{"formula": "Cs3KO2", "sg": "R-3m, No. 166", "xc": "hybrid DFT (HSE06)", "average volume per atom [Å³/atom]": 33.6}